{"formula": "NiAs-type ScTe", "case": "Sn substituting for Sc, 1 out of 24", "xc": "GGA-PBEsol", "density of states within about 0.4 eV of the Fermi level [states/eV per atom]": 0.770}
{"formula": "orthorhombic perovskite NaCoF3", "case": "(100) slab, 11.2 Å thin film", "xc": "r2SCAN meta-GGA", "remark": "not the ground state", "ionization potential [eV]": 5.44}
{"formula": "Ti4MoSi3", "sg": "Cmmm", "case": "neutral Si-on-Mo antisite, 32-atom cell", "xc": "GGA-PBEsol", "density of states within about 0.4 eV of the Fermi level [states/eV per atom]": 0.770}
{"formula": "TiTa5Pt2", "sg": "P-4m2", "case": "neutral Ti vacancy, 32-atom cell, from the pure elements", "xc": "GGA-PBEsol", "formation energy [eV]": 3.27}
{"formula": "Ti6Ga2C (titanium gallium carbide)", "sg": "Fm-3m", "case": "(111) slab, 14.0 Å thin film", "xc": "PBEsol+DMFT", "largest lasting moment of a d shell in the paramagnet [μB]": 0.358, "largest instantaneous moment of a d shell [μB]": 1.640, "mass enhancement of the quasiparticles": 1.262}
{"formula": "chalcopyrite AgAlTe2", "xc": "HSE06 hybrid DFT", "shear modulus (Hill average) [GPa]": 17.98, "Young's modulus (Hill average) [GPa]": 47.65, "elastic constant C11 [GPa]": 61.60, "elastic constant C12 [GPa]": 36.42, "elastic constant C13 [GPa]": 38.25, "elastic constant C33 [GPa]": 58.87}
{"formula": "intermetallic Ba2SrPd9", "sg": "C2/m", "case": "neutral Pd vacancy (site 1 of 3), 36-site supercell", "xc": "r2SCAN meta-GGA", "mean outward shift of the defect site's first shell of neighbours [Å]": 0.054, "largest shift of a host atom [Å]": 0.095}
{"formula": "Co2P2O7", "sg": "P21/c", "case": "(010) slab, 14.5 Å thin film", "xc": "HSE06 hybrid DFT", "remark": "not the ground state", "net magnetic moment [μB per atom]": 0.55}
{"formula": "Sc6Te2Se", "sg": "C2/m", "xc": "PET-MAD-S 1.6 (machine-learned potential)", "volume [Å³ per atom]": 22.8}
{"formula": "Hf2PtGe2 (hafnium platinum germanide)", "sg": "C2/m", "case": "(010) slab, 8.1 Å thin film", "xc": "r2SCAN+SOC", "remark": "doubtful: it includes the strain energy of another functional's geometry", "surface energy [J/m²]": 1.92}
{"formula": "HfZr2S4Se2", "sg": "P-3m1", "case": "Br substituting for Se, 1 out of 8", "xc": "DFT-LDA", "remark": "doubtful", "net spin moment of the cell [μB]": 0.001, "largest spin moment on one atom [μB]": 0.000}
{"formula": "Sr2CaBN3", "sg": "P4/mmm", "case": "(110) slab, 7.8 Å thin film", "xc": "HSE06 hybrid DFT", "computed smallest direct gap [eV]": 1.804}
{"formula": "AgBi2Se3Cl", "sg": "P21/m", "case": "(010) slab, 10.2 Å thin film", "xc": "r2SCAN meta-GGA", "remark": "doubtful: it includes the strain energy of another functional's geometry", "surface energy [J/m²]": 0.42}
{"formula": "Zr3MoVRuSi3", "sg": "Pm", "xc": "GGA-PBEsol", "net magnetic moment [μB per atom]": 0.13}
{"formula": "pyrite-type MgTe2", "sg": "Pa-3", "case": "(110) slab, 7.4 Å thin film", "xc": "revTPSS", "ionization potential [eV]": 4.85}
{"formula": "intermetallic Zr2Nb", "sg": "P4/nmm", "case": "(100) slab, 8.3 Å thin film", "xc": "optPBE-vdW", "density of states within about 0.2 eV of the Fermi level [states/eV per atom]": 1.472}
{"formula": "Ba2LaFe3O9", "sg": "P-3m1", "case": "neutral O vacancy (site 2 of 2), 45-atom cell", "xc": "GGA-PBEsol", "density of states within about 0.4 eV of the Fermi level [states/eV per atom]": 0.353, "spin polarisation near the Fermi level [%]": -47.79, "net spin moment of the cell [μB]": 30.42, "largest spin moment on one atom [μB]": 2.846}
{"formula": "K2AgAuS2 (potassium silver gold sulfide)", "sg": "C2/m", "case": "(010) slab, 9.5 Å thin film", "xc": "HSE06 hybrid DFT", "surface energy [J/m²]": 0.17}
{"formula": "ZrMoSeTe3", "sg": "P3m1", "case": "Sb substituting for Te (site 3 of 3), 1 out of 12", "xc": "optB88-vdW", "density of states within about 0.4 eV of the Fermi level [states/eV per atom]": 0.509}
{"formula": "Cd4SnGeO8", "sg": "C2/m", "case": "neutral O vacancy (next to 1 Ge), 28-site supercell", "xc": "HISS", "computed widest gap near the Fermi level [eV]": 1.022, "computed gap between filled and empty levels [eV]": 1.022}
{"formula": "Cu5Ge (copper germanide)", "sg": "Cmmm", "case": "(100) slab, 5.5 Å thin film", "xc": "HISS", "remark": "doubtful: it includes the strain energy of another functional's geometry", "surface energy [J/m²]": 1.34}
{"formula": "TaCo4Al5", "sg": "P4/mmm", "xc": "vdW-DF-cx", "remark": "doubtful: it includes the strain energy of another functional's geometry", "formation energy [eV per atom]": -0.54}
{"formula": "intermetallic Mg3Ir2Ag", "case": "(110)-oriented film, slab thickness of about 11 Å, indexed in the ordered cell, Ag atoms nearest the surface replaced with Cu", "xc": "GGA-PBEsol", "work function [eV]": 4.37}
{"formula": "HfTaGe (hafnium tantalum germanide)", "sg": "P4/nmm", "case": "(001) slab, 14.8 Å thin film", "xc": "MGGAC", "work function [eV]": 2.85}